Calculations on NiGa2Se4 in #82 with HSE06 yield a magnetic moment of 0.29 μ_B/atom.

Calculations on BaMnWO6 in #149 (-1% uniaxial deformation along [11-20]) with PBEsol+U yield a magnetic moment of 0.33 μ_B/atom.

Calculations on TaMnRu2 in P4/mmm with HSE06 yield a magnetic moment of 1.02 μ_B/atom.

With OFR2, we obtain for CoNi2Ga in P4/mmm (-3% uniaxial strain along [001], other dimensions held) a magnetic moment of 0.51 μ_B/atom.

Calculations on LaCo2Si2 in #139 (keeping the LaOs2Si2 lattice) with r2SCAN+rVV10 yield a magnetic moment of 0.33 μ_B/atom.

With r²SCAN, we obtain for Mn3Ge in #225 a magnetic moment of 2.58 μ_B/atom. As measured, Mn3Ge (D0_22, I4/mmm) has a saturation moment per atom of 0.23 μB (298 K, composition Mn3.4Ge).

Calculations on MnBeZn2O4 in #121 with PBEsol yield a magnetic moment of 0.62 μ_B/atom.

With SCAN, we obtain for Hf5Co3 in #123 a magnetic moment of 0.44 μ_B/atom.